B3LYP-D4/C-PCM gives the third transition state in the aqueous cleavage of the Ge-Ge bond of GeH2(OH)-GeH3 (a cluster model of germanium) by water (helped by NH3) (3 further explicit waters, etchant at 1 mol/L, associative path; at this point: H transfer) a Ge-Ge distance (bond to the leaving group) of 4.162 Å and a magnitude of the imaginary frequency of 1374 cm-1.
B3LYP-D4/C-PCM predicts that the third transition state in the aqueous cleavage of the Ge-Ge bond of Ge(GeH3)2(OH)-GeH3 (a cluster model of germanium) by NH2O⁻ (3 further explicit waters, etchant at 1 mol/L, associative path; at this point: H transfer) has a Ge-Ge distance (bond to the leaving group) of 4.183 Å and a magnitude of the imaginary frequency of 1368 cm-1.